DFT results

r2SCAN+U gives Cu₃Fe₂CrO₆ (space group C2/m, monoclinic) a calculated density of 5.53 g/cm^3 and a signed distance to the hull of all other phases (positive above) of 6 meV/atom.

DFT-PBE predicts that LiFeS₂ (space group Pna2₁, orthorhombic) has a calculated electronic band gap of 0.59 eV.